At the r2SCAN level, S2Se6Sn2WZr in C2/m shows a S–neighbour distance averaged over the 3 closest atoms of 2.549 Å and a Se–neighbour distance averaged over the 3 closest atoms of 2.694 Å.
According to r2SCAN+D3(BJ), Cu2STe3V in Cm has a S–neighbour distance averaged over the 3 closest atoms of 2.215 Å and a Te–neighbour distance averaged over the 3 closest atoms of 2.543 Å.
At the r2SCAN+D3(BJ) level, HfZrTiSe5S in Cm shows a S–neighbour distance averaged over the 3 closest atoms of 2.473 Å and a Se–neighbour distance averaged over the 3 closest atoms of 2.644 Å.
At the r2SCAN+D3(BJ) level, HfS5SeTiZr in Cm shows a S–neighbour distance averaged over the 3 closest atoms of 2.510 Å and a Se–neighbour distance averaged over the 3 closest atoms of 2.633 Å.
At the HSE06 level, Ir3Na3S5Se in Cm shows a S–neighbour distance averaged over the 3 closest atoms of 2.397 Å and a Se–neighbour distance averaged over the 3 closest atoms of 2.486 Å.
At the r2SCAN+D3(BJ) level, Hf2S2Se3Te3Zr2 in Pm shows a S–neighbour distance averaged over the 3 closest atoms of 2.550 Å and a Se–neighbour distance averaged over the 3 closest atoms of 2.685 Å.
According to r2SCAN, In2MgS2Te2 in C2 has a S–neighbour distance averaged over the 3 closest atoms of 2.502 Å.
According to r2SCAN+D3(BJ), MoO4S4W3 in Pm has a S–neighbour distance averaged over the 3 closest atoms of 2.399 Å and an O–neighbour distance averaged over the 3 closest atoms of 2.049 Å.
According to HSE06, Lu2S3 in P21/m has a S–neighbour distance averaged over the 3 closest atoms of 2.663 Å.
At the HSE06 level, AlInS2Se2Zn in C2 shows a S–neighbour distance averaged over the 3 closest atoms of 2.372 Å and a Se–neighbour distance averaged over the 3 closest atoms of 2.486 Å.
At the r2SCAN+D3(BJ) level, TaPt2SeS4Te in Cm shows a S–neighbour distance averaged over the 3 closest atoms of 2.450 Å.
According to r2SCAN+D3(BJ), Hf2S6Ti in C2/m has a S–neighbour distance averaged over the 3 closest atoms of 2.501 Å.